Calculations on a (111)-oriented surface of antifluorite Mg2Sn in #225 (15.7 Å thick film) with revPBE (remark: doubtful: the gap is so narrow that the bands may be crossed or inverted) yield a computed smallest direct gap of 0.715 eV. When bulk Mg2Sn (Fm-3m) is measured, the smallest direct gap is 1.2 eV.
Calculations on Cd substituting for Al in LuAlO3 in R3c (12.5% Cd) with PBE0 yield a computed widest gap near the Fermi level of 5.475 eV, a computed gap between filled and empty levels of 0.000 eV, a net spin moment of the cell of 1 μB and a largest spin moment on one atom of 0.113 μB.
With AM05, we obtain for ordered In0.2Ga0.4Al0.4Sb0.4As0.6 in #8 (remark: doubtful: the gap is so narrow that the bands may be inverted) a mean electron mass of 0.03 m_e.
Calculations on a (11-20)-oriented surface of ordered AlP0.5As0.5 in #160 (7.9 Å thick film) with DFT-LDA yield an electron affinity of 4.52 eV.
With PET-OMAD-S (machine-learned potential), we obtain for ordered Al0.5In0.5P in #8 an energy of mixing from InP and AlP in the P63mc structure of 1.787 meV/atom.
Calculations on ordered MgTe0.25S0.25Se0.5 in #121 with DFT (PBEsol) yield an energy of formation of -1.15 eV/atom.
With DFT (PBE), we obtain for a (11-20)-oriented film of InAl2N3 (~10 Å thick, indexed on the ordered crystal's axes, outermost In replaced by Sc) a computed smallest direct gap of 1.570 eV.
Calculations on ordered Cd0.5Hg0.5S0.5Te0.5 in #160 with DFT (PBEsol) yield a lowest optical phonon at the zone centre (negative if imaginary) of 24.00 cm⁻¹.
With MEAM (force field), we obtain for a (100)-oriented surface of FeCoNi in #44 (6.0 Å thick film) a surface energy of 2.17 J/m2.
Calculations on a (110)-oriented surface of chalcopyrite LiInTe2 (11.5 Å thick film) with HSE06@PBE yield an ionization energy of 6.09 eV.
With MACE-MPA-0 (machine-learned potential), we obtain for InAlCTe in R3m (remark: doubtful: it relaxed to a cell whose proportions differ from the given one's by over 8%; without LO-TO splitting) a top optical phonon of 531 cm-1.
Calculations on the V_Ga (q = 0) defect (site 3 of 3) in Y2CoGa8 in #123 (33-atom host supercell, chemical potentials taken from the elemental phases) with DFT (PBE) yield a defect formation energy of 1.07 eV.
Calculations on a (010)-oriented surface of MoPAs in #36 (17.3 Å thick film) with DFT (PBE) yield a density of states within about 0.2 eV of the Fermi level of 0.304 states/eV per atom.
Calculations on Ba4Ti2PtO10 in #64 with DFT (PBE) yield an energy of formation of -2.63 eV/atom.
Calculations on a (11-20)-oriented surface of Si2CGe in #160 (6.7 Å thick film) with DFT (PBEsol) yield a work function of 4.54 eV.
Calculations on a sheet of MgSn3O4 in I4mm (1 layer) with PBE0@PBE yield a computed smallest direct gap of 4.152 eV.
Calculations on a nanosheet of ordered In0.5Ga0.5Te in #186 (2-layer) with PBE+D3(BJ) yield a computed smallest direct gap of 0.950 eV.
Calculations on a (110)-oriented surface of FeCo4 in #139 (5.2 Å thick film) with DFT (PBEsol) yield a mean distance to the nearest neighbour of 2.419 Å, a distance between the film's outermost nuclei of 3.490 Å and a shortest distance between two atoms of 2.402 Å.
With hybrid DFT (HSE06), we obtain for a nanosheet of alpha-Sb2Te3 (1 layer thick) an electron affinity of 4.18 eV.
With PET-MAD-S 1.6+D3(BJ) (machine-learned potential), we obtain for a nanosheet of ordered GaTe0.5Se0.5 in #156 (3-layer) a cleavage energy of 0.30 J/m2.
With DFT (PBEsol), we obtain for a (001)-oriented surface of Al4SiO8 in #12 (14.8 Å thick film) a mean distance to the nearest neighbour of 1.769 Å, a distance between the film's outermost nuclei of 14.08 Å and a shortest distance between two atoms of 1.724 Å.
With DFT (r2SCAN), we obtain for a neutral Nb vacancy in Li2TaNbO6 in R3 (40-atom cell) a net spin moment of the cell of 5 μB and a largest spin moment on one atom of 0.932 μB.
Calculations on a nanosheet of NbWSe4 in #8 (1 layer thick) with rev-vdW-DF2 (remark: doubtful: it includes the strain energy of another functional's geometry) yield an energy of formation of -0.60 eV/atom.
Calculations on ordered Sn0.5Si0.5O2 in #65 with CHGNet 0.3.0 (machine-learned potential) yield a volume of 10.2 Å³/atom.